| Crystal | Method | Remark | Result |
|---|---|---|---|
| amorphous Ti85Sc10Zr5 oxide | r2SCAN+rVV10 | a learned potential made the glass; this method failed its lab check; its conductivities tend to be low | thermal conductivity at 600 K from Allen-Feldman theory 1.46 W/mK |
| amorphous Si54B34C12 at 2.315 g/cm³ | r2SCAN+rVV10 | a learned potential made the glass; this method failed its lab check; its conductivities tend to be low | thermal conductivity at 100 K from Allen-Feldman theory 0.422 W/mK; thermal conductivity at 150 K from Allen-Feldman theory 0.594 W/mK; thermal conductivity at 200 K from Allen-Feldman theory 0.699 W/mK; thermal conductivity at 250 K from Allen-Feldman theory 0.765 W/mK; thermal conductivity at 400 K from Allen-Feldman theory 0.858 W/mK; thermal conductivity at 500 K from Allen-Feldman theory 0.884 W/mK |
| melt-quenched amorphous Si₂₈Ge₁₉Se₄₀S₁₃ | r2SCAN+rVV10 | a learned potential made the glass; this method failed its lab check; its conductivities tend to be low | thermal conductivity at 600 K from Allen-Feldman theory 0.188 W/mK |
| melt-quenched amorphous B₆₁H₃₁N₈ (ρ = 1.175 g/cm³) | r2SCAN+rVV10 | a learned potential made the glass; this method failed its lab check; its conductivities tend to be low | thermal conductivity at 600 K from Allen-Feldman theory 0.474 W/mK |